1. IrTe$_{3}$ (space group No. 58): r²SCAN+rVV10 energy of formation -0.3 eV per atom
2. ZnSb2 (space group Pna21): r²SCAN+rVV10 energy of formation 0.0 eV per atom
3. In$_{2}$Sn$_{2}$Bi (space group No. 63): r2SCAN meta-GGA energy of formation 0.1 eV per atom
4. Ti6MnFe14Si7 (space group R-3): r2SCAN meta-GGA energy of formation -0.5 eV per atom
5. HfNbN$_{2}$ (space group No. 166): r2SCAN meta-GGA energy of formation -1.5 eV per atom
6. MgNiSn (space group No. 216): r²SCAN+rVV10 energy of formation -0.2 eV per atom
7. AlW(BO$_{3}$)$_{2}$ (space group No. 148): r²SCAN+U energy of formation -2.6 eV per atom
8. lanthanum monotelluride (space group No. 194): r²SCAN+rVV10 energy of formation -1.8 eV per atom [measured: LaTe (Fm-3m): formation enthalpy -279.2 kJ/mol (298 K, Knudsen effusion mass spectrometry)]